{"formula": "Tm2RuB6", "sg": "Pbam, orthorhombic", "xc": "DFT-r2SCAN", "mean Bader basin volume (Tm) [Å³]": 12.4, "mean Bader basin volume (Ru) [Å³]": 14.4, "mean Bader basin volume (B) [Å³]": 8.9}
{"formula": "Sc3Pd2Al", "sg": "P4/mmm, tetragonal", "xc": "DFT-r2SCAN", "mean Bader basin volume (Sc) [Å³]": 11.4, "mean Bader basin volume (Pd) [Å³]": 25.4, "mean Bader basin volume (Al) [Å³]": 25.4}
{"formula": "Sc4MgCu2Au", "sg": "R-3m", "xc": "DFT-r2SCAN", "mean Bader basin volume (Sc) [Å³]": 12.6, "mean Bader basin volume (Mg) [Å³]": 8.9, "mean Bader basin volume (Cu) [Å³]": 30.4, "mean Bader basin volume (Au) [Å³]": 32.0}
{"formula": "Sr2Ag4InGa3", "sg": "P-4m2, tetragonal", "xc": "DFT-r2SCAN", "mean Bader basin volume (Sr) [Å³]": 20.0, "mean Bader basin volume (Ag) [Å³]": 24.7, "mean Bader basin volume (In) [Å³]": 24.5, "mean Bader basin volume (Ga) [Å³]": 21.1}